Crystal	Space group	Method	Remark	Result
orthorhombic MgCoAs	Pnma, #62	DFT (PBEsol)	-	volume 14 Å3/atom
cubic Ag₆SbAsO₈	P23, #195	hybrid DFT (HSE06)	doubtful	calculated band-gap energy 0.8 eV